First-principles data

Cu$_{6}$BiAsTe$_{8}$ in Amm2; r²SCAN; average distance d$_{avg}$ from Bi to the 4 nearest atoms: 2.925 Å
La$_{4}$Ti$_{2}$Zn$_{2}$BiAs$_{3}$O$_{4}$ in Fmm2; r²SCAN; average distance d$_{avg}$ from Bi to the 4 nearest atoms: 2.796 Å